Simulation summary

As-site vacancy near the interface of Al2O3 atop As-terminated GaAs(001), 9.4 Å into the GaAs from interface 1, the upper As-terminated (001) face of GaAs against Al2O3, at a site bonded to 4 Ga, Fermi level at the VBM of GaAs, against grey As; HISS (remark: one site in one model; not checked against measurements); formation energy (charge +3): 2.95 eV; formation energy (charge +2): 3.23 eV; formation energy (charge +1): 3.21 eV; formation energy (charge 0): 4.21 eV; formation energy (charge -1): 5.13 eV